{"formula": "tetragonal Fe3GaCd2", "sg": "P4/mmm", "xc": "LDA", "remark": "doubtful: it relaxed to a cell whose proportions differ from the given one's by over 8%", "softest optical mode frequency at q = 0 (negative if unstable) [cm^-1]": 88.87}
{"formula": "Os5Ir", "sg": "Amm2", "xc": "PET-OMat-S (machine-learned potential)", "softest optical mode frequency at q = 0 (negative if unstable) [cm^-1]": 95.42}
{"formula": "orthorhombic TaNbAs2", "sg": "Imm2", "case": "(001) in-plane biaxial strain of +1.2%", "xc": "r²SCAN", "softest optical mode frequency at q = 0 (negative if unstable) [cm^-1]": 129.8}
{"formula": "orthorhombic Mg2Pt2Ga", "sg": "Immm", "xc": "PET-MAD-S 1.6 (machine-learned potential)", "softest optical mode frequency at q = 0 (negative if unstable) [cm^-1]": 90.53}
{"formula": "trigonal Hg3Zn3SeTe5", "sg": "P3m1", "xc": "Stillinger-Weber (force field)", "softest optical mode frequency at q = 0 (negative if unstable) [cm^-1]": 22.16}
{"formula": "tetragonal Ba3Tl2O6", "sg": "I4/mmm", "xc": "SevenNet-0 (machine-learned potential)", "softest optical mode frequency at q = 0 (negative if unstable) [cm^-1]": -44.05}
{"formula": "ZnCd2HgS4", "sg": "I-42m", "xc": "PET-OMat-S (machine-learned potential)", "softest optical mode frequency at q = 0 (negative if unstable) [cm^-1]": 45.62}
{"formula": "tetragonal Rb5RhSeO2", "sg": "P4/mmm", "xc": "GGA-PBEsol", "softest optical mode frequency at q = 0 (negative if unstable) [cm^-1]": 29.77}